GGA-PBEsol run on ordered Cs1.5Rb0.5IrClBr5 (#25), at 8 GPa (remark: doubtful: the smearing may have much effect on the result) finished: magnetic moment = 0.04 μB/atom
r2SCAN meta-GGA run on marcasite FeS2 (Pnnm) finished: first-shell Fe bond distance (max.) = 2.248 angstrom